## fluorinated α-Al2O3(0001), θ(F) = 10.2 nm⁻², ligand transfer F* + SiCl2(CH3)2 → Cl* + SiFCl(CH3)2, which hands Cl to a top Al atom (originally bonded to 2 O and 2 F), lateral cell area of 1.37 nm²
r²SCAN+rVV10 results
remark: the starting site has a lower form
Bader charge of the reacting Al atom at the transition state: 2.58 e
Bader charge of the reacting F atom at the transition state: -0.91 e
Bader charge of the reacting Si atom at the transition state: 2.91 e
Bader charge of the reacting Cl atom at the transition state: -0.76 e